Calculated properties

- GaN(0001), with H on three in four of the top Ga atoms: HSE06 ΔSCF on r2SCAN+rVV10 geometries (remark: its lab check passed, but had no case like this; the slab has an unscreened polarization field) vacuum-referenced N 1s XPS binding energy of the interior component at a depth of roughly 4 Å (calibrated to a single measured peak) 402.93 eV
- unsupported 5-cation-layer Hf₀.₅Zr₀.₅O₂ (111) slab cleaved from the monoclinic P21/c phase, Hf/Zr on alternate atomic planes, both surfaces substituted, each with 1 × (3 O → 2 N) per 49 Å² cell: r2SCAN+rVV10 (remark: not checked against measurements; the k-mesh can miss a band edge) ionization energy of the surface with the higher vacuum level 6.17 eV, ionization potential (IP) at the face with the lower vacuum level 6.09 eV, electron affinity of the surface with the higher vacuum level 2.42 eV, depth of the conduction band minimum below the lower of the two surface vacuum levels 2.34 eV, theoretical band-gap energy (counting any surface states) 3.75 eV
- gaseous WO2H2, name: dihydridodioxotungsten: ωB97M-V//ωB97X-D3(BJ) W 5d AO contribution to the excess-electron MO (optimized anion) 76 %, O 2p AO contribution to the excess-electron MO (optimized anion) 12 %, H 1s AO contribution to the excess-electron MO (optimized anion) 4 %, fraction of the excess-electron orbital not spanned by the occupied free-atom shells at the anion equilibrium geometry 4 %, root-mean-square orbital radius r_rms of the excess electron (relaxed anion) 1.5 Å
- AsCl3 adsorbed on bare Cu(111), coverage 1.14 per nm², reacted: split into As (on Cu) and 3 × Cl (on Cu), 3 As-Cl bonds opened: r2SCAN+rVV10 (remark: this method missed its lab check; other products may be lower) reactive chemisorption energy, gas-phase reference (negative = exothermic) -4.44 eV
- S replacing Ni at the Σ11 (113)[11̄0] STGB in fluorite-structure NiSi₂, 1 solute atom per 0.72 nm²: RPBE (remark: not checked against measurements) change in Griffith work of interfacial separation per solute atom (Rice-Wang, negative if embrittling), solute kept at the site where cleavage finds it -1.85 eV
- monolayer MoSSe (Se-Mo-S from bottom to top) on monolayer MoSe₂ with AbA BcB stacking, stacking sequence read from the bottom up, capital letters denote anions, lattice-matched by strain: HSE06 on r2SCAN+rVV10 geometries (remark: not checked against measurements) energy of the valence band top at the Gamma point measured from the vacuum level above -6.289 eV, wavefunction weight on layer 1 from the bottom at the valence band edge E_v 20 %, wavefunction weight on layer 2 from the bottom at the valence band edge E_v 80 %, CB edge position (K point) vs. top vacuum level -4.585 eV, CBM weight on layer 1 from the bottom 0.00 %, CBM weight on layer 2 from the bottom 100 %
- W (110), bare, MoCl5 adsorbed on a full inhibitor layer of (dimethylamino)dimethyl(octyl)silane (bound by SiMe2(nOct)(NMe2) → SiC11H26N* + CH3*; 1.3 per nm²), cell footprint 1.48 nm², gas pressure set to 10 Pa: transition-state theory on optB88-vdW//r2SCAN+rVV10 (remark: not checked against measurements; the inhibitors move aside, over an unknown barrier; with estimated vibrations) log10 of the equilibrium site occupancy (fraction of sites) by the intact molecule at 400 °C, neglecting reactions 0.0
- Ta₂N (space group P3̄m1, trigonal), randomly distributed N vacancies, N-site fraction 36%, overall site fraction 12.1/100: PBEsol (remark: a cell changed shape, which a film might not allow) root-mean-square displacement of atoms from their ideal lattice positions 0.22 Å, largest principal strain against the perfect crystal at equal volume (in any cell, uncertain by up to 2 points) 7.7 %
- Si–O bond rupture in the Si(NHSiH₃)(OSiH₃)(OH)-OSiH₃ cluster model of silicon oxynitride on acid hydrolysis by H₃O⁺ in aqueous medium, associative pathway, 3 additional explicit waters, etchant concentration 1 mol/L: ωB97M-V/SMD//B3LYP-D4 (remark: this method missed its lab check) electronic energy of the third intermediate (an adduct) with respect to the isolated reactants -33.3 kJ/mol, E_elec rel. to isolated reactants (TS4, Si-O breaking) -19.0 kJ/mol, electronic energy of the post-reaction complex with respect to the separated reactants -25.0 kJ/mol
- CH₂N adsorbed on CoSi(100) exposing both Co and Si atoms: rev-vdW-DF2 (remark: this method missed its lab check) E_form (ref. CH₄(g), NH₃(g), H₂(g)) 1.20 eV
- CH₃CHCH adsorbed on NiSi(111) exposing both Ni and Si atoms: optB88-vdW//rev-vdW-DF2 (remark: the same calculation in rev-vdW-DF2 missed its lab check) formation energy w.r.t. CH₄(g) + H₂(g) 1.40 eV
- gaseous Si(CH2tBu)Cl3, name: trichloro(neopentyl)silane: binary-encounter-Bethe (BEB) theory on Hartree-Fock orbitals with an ωB97M-V threshold (remark: not checked against measurements) peak total electron-impact ionisation cross-section 24.0 Å², peak position of the electron-impact ionization cross section 74 eV
- Ga₂O₃ (amorphous), 13 O atoms (those within 4 Å of the defect) at an O vacancy (charge 0; the missing O was bonded to 3 Ga; nearest metals Ga at 1.5 Å, Ga at 1.6 Å, Ga at 2.2 Å, Ga at 3.4 Å and Ga at 3.5 Å): r²SCAN (remark: not checked against measurements; a learned potential made the glass) mean initial-state chemical shift in O 1s binding energy with respect to the same sites in the defect-free host -0.11 eV
- H-covered Ge(001)-2×1 with one P atom in place of the first atom's dimer partner, reaction H* + H* → H2(g) (recombinative desorption) at neighbouring atoms of two dimers in one row (Ge-H and Ge-H), H-free P, 2.56 nm² cell: transition-state theory on RPBE//r2SCAN+rVV10 (remark: r2SCAN+rVV10 missed its lab check on barriers) log10 of the rate constant in s⁻¹ at 300 °C 1.5, log10 of the rate constant in s⁻¹ at 400 °C 3.3, log10 of the rate constant in s⁻¹ at 500 °C 4.6
- bulk Si (Fd-3m) containing Ga_Si defects at a site fraction of 0.781% (3.9×10²⁰ cm⁻³), periodically doped with neutral impurities, r2SCAN cell parameters from before doping, excluding SOC: LAK on r2SCAN geometries (remark: not checked against measurements) distance of E_F below the VB edge (undoped host, equal number of holes, jellium countercharge) 0.163 eV
- OH-terminated amorphous SiO₂ (4.1 OH nm⁻²), (1-ethyl-1,4-cyclohexadiene)(ethylbenzene)ruthenium adsorbed on a full inhibitor layer of trimethoxy(propyl)silane (bound by Si(nPr)(OMe)3 + H* → SiC5H13O2* + CH4O; 2.8 per nm²), less one molecule per cell,, surface cell area 1.45 nm²: transition-state theory on optB88-vdW//r2SCAN+rVV10 (remark: not checked against measurements; one patch of a glass that a learned potential made; the slab has a lower form; with estimated vibrations) E_a(molecular desorption, 250 °C) in the Arrhenius rate law 1.23 eV, log10 k_des (k_des in s⁻¹) for desorption of the intact molecule at 150 °C 4.5, log10 k_des (k_des in s⁻¹) for desorption of the intact molecule at 250 °C 7.3, log10 k_des (k_des in s⁻¹) for desorption of the intact molecule at 350 °C 9.1
- gas-phase dissociative electron attachment e⁻ + GeH2Et → GeHEt + H⁻: B2GP-PLYP-D3(BJ)//ωB97X-D3(BJ) (remark: not checked against measurements) reaction threshold energy from thermochemistry at 0 K 1.84 eV
- hydrogen transfer from adsorbed SiHI₃ to the Si-terminated TiSi(210) surface (b < c < a setting) to form adsorbed SiI₃: r2SCAN+rVV10//rev-vdW-DF2 (remark: not checked against measurements; an adsorbate has partly split) reaction energy with each species adsorbed separately -0.17 eV
- otherwise H-covered Si(110), reaction PCl3(g) → PCl2* + Cl* (dissociative adsorption) at two bonded surface atoms (bare Si and bare Si), 1.25 nm² cell: r2SCAN+rVV10 (remark: not checked against measurements) adsorption energy of the reactant before it reacts (negative values mean binding) -0.67 eV, reaction energy with the separated reactants as the zero of energy, to the product -3.08 eV
- the aqueous reaction SiF2(OSiH3)2 + H3PO4 → SiF2(OSiH3)(OP(O)(OH)2) + SiH3(OH), undissociated molecules at 1 mol/L in pure water, no explicit solvent: ωB97M-V/C-PCM//B3LYP-D4 (remark: checked against only a few measurements) Gibbs free energy change for the reaction at 25 °C 24.5 kJ/mol
- Rh(CH3C(O)CHC(CH2)O)(C2H4)2 adsorbed on Rh(211): rev-vdW-DF2 (remark: this method missed its lab check) energy of formation from Rh(s), CH₄(g), H₂O(g) and H₂(g) 6.54 eV
- gaseous CH3C(O)CHCO: PBE0-D3(BJ) μ_D 2.18 D, HOMO energy -7.61 eV, theoretical ΔE_HOMO-LUMO 5.96 eV, zero-point vibrational energy 186.1 kJ/mol, S⦵ at 298 K 332 J/(mol K)
- TiN(111)/orthorhombic Hf₀.₅Zr₀.₅O₂/TiN(111) stack, Zr atom (bonded to 4 O at 2.18 to 2.74 Å, 1 N at 2.19 Å and 1 Al at 3.12 Å; bonded to the added Al; 2.5 Å into the orthorhombic Hf0.5Zr0.5O2 from the electrode's outer plane that the polarization points towards) at Al on Ti's site (in the electrode's outer plane that the polarization points towards) in a stack: LAK ΔSCF on r2SCAN geometries (remark: atoms' shifts narrowly missed their lab check; one small model of the interface; includes a wider rearrangement of the stack; atoms move off their sites; the stack's own moments are left out; a final state screened by an electron from the metal, up to 1 eV under the poorly screened one; the oxide's binding energies are probably too high) Fermi-referenced Zr 3d binding energy of the solid minus the vacuum-referenced value for ZrF₄ gas -10.38 eV
- chlorinated monoclinic HfO2(-111), with 2.3 terminal Cl and 6.9 bridging Cl per nm², surface Hf atom (bonded to 6 O and Cl; 2.9 Å below the surface's top heavy atom; one of 3 alike): r2SCAN ΔSCF on r2SCAN+rVV10 geometries (remark: its lab check passed, but had no case like this; less sure for a transition metal in a compound) Hf 4f7/2 binding energy shift relative to the substrate peak 0.21 eV, initial-state contribution to the Hf 4f7/2 core-level shift relative to the substrate peak 0.20 eV, final-state contribution to the Hf 4f7/2 core-level shift relative to the substrate peak 0.01 eV
- the gas-phase reaction GaCl3(PMe3) → GaCl3 + PMe3: ωB97M-V//PBE0-D3(BJ) (remark: this method missed its lab check) bond dissociation enthalpy at 298 K 144.4 kJ/mol, ΔG_r at 298 K and 1 bar 98 kJ/mol, ΔG_r at 500 K and 1 bar 64 kJ/mol, ΔG_r at 700 K and 1 bar 30 kJ/mol
- Ru(0001) with a quarter monolayer of atomic oxygen adsorbed at hcp hollows in a (2×2) arrangement, B atom (bonded to 4 H and B, and to Ru of the surface) of intact adsorbed B2H6, coverage = 0.99/nm2: PBEsol ΔSCF on r2SCAN+rVV10 geometries (remark: not checked against measurements; at best metastable, as a reacted form is lower) work-function-corrected B 1s BE shift (adsorbate-free surface Φ added) relative to B bonded to 4 H and B in gas-phase B₂H₆ -1.81 eV
- zircon-type ZrSiO₄, O vacancy, charge -1, spin 1/2, about Cs symmetry, nucleus: O with 1 Si at 1.61 Å and 2 Zr at 2.20 to 2.21 Å, 2.21 Å from the atom with the most spin, mean of 2 alike: DD-PBE0 on HSE06 geometries a_iso(¹⁷O) 4.68 MHz, anisotropic ¹⁷O hyperfine coupling constant b (A∥ = a + 2b) -2.18 MHz, spin-up minus spin-down electron count in the atom's Voronoi cell 0.044 electrons
- amorphous indium gallium zinc oxide with an atomic ratio of In:Ga:Zn = 4:2:3, O atom (bonded to 3 In; 3.40 Å from the defect) at an O vacancy holding two H (charge +2; as one H on metal and a hydroxyl; the missing O was bonded to 4 In; nearest metals In at 2.1 Å, In at 2.3 Å, In at 2.6 Å, In at 2.6 Å and In at 3.3 Å): HSE06 on r2SCAN geometries (remark: such values missed their lab check; a learned potential made the glass) C_Q(¹⁷O) 4.76 MHz
- Ir (space group Fm3̄m, cubic), substitutional Ag atom: PBEsol + defect scattering theory residual resistivity per atomic percent in the dilute limit 3.21 μΩ cm per at.%
- one B atom filling a single Al vacancy 4.2 Å beneath the Al/Ru-terminated (110) facet of RuAl: BEEF-vdW on rescaled rev-vdW-DF2 geometries (remark: the same calculation in rev-vdW-DF2 missed its lab check on pure metals) substitution energy E_sub with BH₃ gas minus 3/2 H₂ as the B reservoir and solid Al as the Al reservoir 1.21 eV
- AbA/CaC/AbA/BaB-stacked 4-layer MoSe₂, registry given bottom first, anions in caps: r2SCAN+rVV10 (remark: not checked against measurements) CBM weight on layer 1 from the bottom 13 %, CBM weight on layer 2 from the bottom 40 %, CBM weight on layer 3 from the bottom 33 %, CBM weight on layer 4 from the bottom 13 %
- calcium- and tantalum-codoped wurtzite GaN, with 8.33% and 4.17% of cation sites occupied, respectively, zero external stress, random alloy modelled by one Ga₄₂Ca₄Ta₂N₄₈ SQS, no domain walls: LDA (remark: the same calculation in r2SCAN+rVV10 missed its lab check) piezoelectric strain constant d33 5.0 pm/V, piezoelectric strain constant d31 -2.3 pm/V, piezoelectric strain constant d15 -3.9 pm/V, d33,f (clamped film, along c) 3.31 pm/V